First-principles data

We ran RPBE ΔSCF on r²SCAN+rVV10 geometries on a surface Ti atom (bonded to 7 Si, and to O of the adsorbate; level with the adsorbate-free surface's top heavy atom) beside intact adsorbed acetone on bare TiSi2 (001) substrate (C54 phase) (coverage 0.64 × 10¹⁴ cm⁻²) (remark: its lab check passed, but had no case like this; the thin slab distorts; the surface is metastable, as it has a lower form) and found that its titanium 2p3/2 core-electron binding energy shift (ΔCEBE) from the same level in the substrate is 0.53 eV.

We ran RPBE ΔSCF on r²SCAN+rVV10 geometries on a surface Ti atom (bonded to 5 N and H; 0.1 Å below the adsorbate-free surface's top heavy atom) beside intact adsorbed SiHCl3 on bare (100) face of TiN (coverage 0.86 × 10¹⁴ cm⁻²) (remark: its lab check passed, but had no case like this; at best metastable, as a reacted form is lower) and found that its titanium 2p3/2 core-electron binding energy shift (ΔCEBE) from the same level in the substrate is -0.03 eV.

We ran PBEsol ΔSCF on r²SCAN+rVV10 geometries on a surface Ti atom (bonded to 5 O, and to Cl of the adsorbate; 0.7 Å below the adsorbate-free surface's top heavy atom) beside intact adsorbed MoO2Cl2 on bare TiO2 anatase (101) surface (coverage 0.86 × 10¹⁴ cm⁻²) (remark: its lab check passed, but had no case like this; partly dissociated, with a bond stretched by over 18%; less sure for a transition metal in a compound) and found that its titanium 2p3/2 core-electron binding energy shift (ΔCEBE) from the same level in the substrate is 0.12 eV.